Simulation summary

CaCoIrSi2 (space group I-4m2, #119) was studied in PET-OMat-S (machine-learned potential), where its lowest optical phonon frequency at Γ (imaginary shown as negative) equals 171.8 1/cm.

Within SCAN, AsIn4NP2 (space group P3m1, #156) (remark: doubtful: it includes the strain energy of another functional's geometry) is found to have an enthalpy of formation of -0.12 eV per atom.

ditungsten nitride (space group P63/mmc, #194) (+1.5% biaxial strain in the (10-10) plane) was studied in HSE06, where its volume per atom equals 12.2 Å^3/atom.

Ca2NiPdZn (space group Imm2, #44) (-1.5% biaxial strain in the (001) plane) was studied in r2SCAN, where its electronic DOS in a window of about ±0.2 eV centered on the Fermi energy equals 0.442 states/eV per atom, its total energy per atom referenced to zero strain equals 2.884 meV per atom and its ⟨σ∥⟩ (tension positive) equals -1.501 GPa.

LaPtSi3 (space group I4mm, #107) (on the lattice of LaPtGe3) was studied in r2SCAN, where its mean NN distance equals 2.654 Å and its average distance from the Si site to its first coordination shell equals 2.594 Å.

Within optB88-vdW, manganese(III) fluoride (space group Pm-3m, #221) is found to have a lowest optical phonon frequency at Γ (imaginary shown as negative) of 182.7 1/cm.

ordered BaSe0.25Te0.75 (space group Cmmm, #65) was studied in SevenNet-0 (machine-learned potential), where its volume per atom equals 41.4 Å^3/atom.

Within MS1, ordered Ti0.5Zr0.5Se0.5Te1.5 (space group P3m1, #156) (on the lattice of TiMoSeTe3) is found to have a calculated Eg of 0.00 eV.

RbLi2AsBr6 (space group R-3) was studied in GAM, where its average electronic part of the relative permittivity equals 3.483, its n_avg (long-wavelength limit, mean over directions) equals 1.866 and its Δn (ne − no) equals -0.251.

InGa2Al2Sb5 (space group I-4m2) was studied in r2SCAN, where its enthalpy of formation equals -0.23 eV per atom.

Ca2MgTe3 (space group P-3m1, #164) was studied in SCAN, where its harmonic mean of the directional hole effective masses equals 0.372 m_0.

Cd3Mg3Se2Te4 (space group P3m1, #156) was studied in RS-DDH, where its calculated Eg equals 1.96 eV.

Within r²SCAN+rVV10, magnetite (ferroferric oxide) (space group Fd-3m, #227) (at 5 GPa) (remark: doubtful: the run may have ended in a false, metastable or unconverged electronic or spin state) is found to have a maximum local spin moment of 3.950 μ_B. Experiment gives Fe3O4 (Fd-3m) at ambient pressure an ordered moment of 3.7 μB (powder, for Fe, 298 K, B (octahedral) site, room temperature uncertain).

BaSr3Mg2Sb4 (space group Cm) was studied in r2SCAN, where its unit-cell parameter a equals 17.76 Å, its lattice parameter b equals 4.796 Å, its unit-cell parameter c equals 8.362 Å, its density equals 4.363 g/cc, its mean NN distance equals 3.069 Å and its lattice parameter β (conventional cell) equals 90.47 degrees.

Within r²SCAN+D3(BJ), MgSe6Zn5 (space group P3m1, #156) is found to have a me* of 0.14 m_0.

Within HSE03, BaSr2Y (space group P4/mmm) is found to have a volume per atom of 50.6 Å^3/atom.

Within PET-OMat-S (machine-learned potential), Cu2GaO4Sc (space group P-3m1, #164) is found to have a volume per atom of 12.3 Å^3/atom.

Within HSE06, Au4Br3FSe4 (space group P1, #1) is found to have a calculated minimum direct band gap of 1.402 eV and a harmonic mean of the directional hole effective masses of 1.484 m_0.

Within SevenNet-l3i5 (machine-learned potential), HfMo2C3 (space group P-3m1) (remark: without LO-TO splitting) is found to have an ω_max(Γ) of 615 1/cm.

Cu2GaInMgS5 (space group Cm, #8) was studied in PBEsol (remark: doubtful: the gap is so narrow that the bands may be inverted), where its me* equals 0.11 m_0.

Within r2SCAN, Ag4SiGeS6 (space group Cm) is found to have a highest Γ-point phonon frequency of the simulation cell of 567.8 1/cm and an enthalpy of mixing ΔH_mix from the Imm2 end members Ag2GeS3 and Ag2SiS3 of -0.156 meV per atom.

Ge2La2NbTi (space group P-4m2, #115) was studied in PBEsol, where its volume per atom equals 22.5 Å^3/atom.

Be5NbO6 (space group C2/m, #12) was studied in HISS (remark: doubtful: a missing or small moment may come from starting with too little spin, or none), where its electronic DOS in a window of about ±0.4 eV centered on the Fermi energy equals 0.207 states/eV per atom.

Within PBEsol, Al3As2P (space group Pmm2, #25) is found to have a me* of 0.30 m_0.

Within WC, ordered AlAs0.6Sb0.4 (space group Imm2, #44) (remark: doubtful: it includes the strain energy of another functional's geometry) is found to have an enthalpy of formation of -0.32 eV per atom.

Within PBEsol, IrRh7 (space group Fm-3m, #225) is found to have a lowest optical phonon frequency at Γ (imaginary shown as negative) of 124.2 1/cm.

Within rVV10, Ge3Sb2SeTe5 (space group R3m, #160) is found to have an electronic DOS in a window of about ±0.4 eV centered on the Fermi energy of 0.281 states/eV per atom, a modulus of rigidity (Hill average) of 18.24 GPa, an isotropic Young's modulus in the Voigt–Reuss–Hill (VRH) scheme of 46.25 GPa, a c11 of 66.78 GPa, a c12 of 25.63 GPa and a c13 of 21.79 GPa.

Pt3Se2S6 (space group P1) was studied in PBEsol (remark: doubtful: the cell and its end members may not have kept one structure), where its enthalpy of mixing ΔH_mix from the R-3 end members Pt3Se8 and Pt3S8 equals -1.064 meV per atom.

Within HSE06, F2Fe2OPb2S2 (space group I4/mmm, #139) (-2% biaxial strain in the (001) plane) is found to have a magnetization M of 0.89 μ_B/atom.

Within r2SCAN, Ca2SiAl (space group Cmcm) (on the lattice of Ca2GaAl) is found to have an electron-phonon resistivity at 300 K of 51.7 μΩ·cm.

Within PBEsol, Au4In2La5Y (space group I4mm, #107) is found to have a volume per atom of 26.3 Å^3/atom.

Within PBEsol, Ba3O8Sb2 (space group R-3m, #166) is found to have a volume per atom of 17.2 Å^3/atom.